Compound & Space group & Case & Functional & Remark & ²⁹Si HFC A_xx (principal value of smallest magnitude) [MHz] & Intermediate-magnitude principal value of the ²⁹Si hyperfine tensor [MHz] & Largest-magnitude principal value of the ²⁹Si hyperfine tensor [MHz] \\
\hline
4H-SiC & P6₃mc, hexagonal & Ti substitutional on Si neighboring a Sc substitutional on Si, 4H polytype, charge 0, spin 1/2, on the quasi-cubic site of Si and the quasi-cubic site of Si, about C1 symmetry, nucleus: Si with 4 C at 1.86 to 1.88 Å, 1.86 Å from the atom with the most spin, mean of 2 alike & HSE & the isotropic part lacks core polarization & 27.7 & 28.4 & 29.7 \\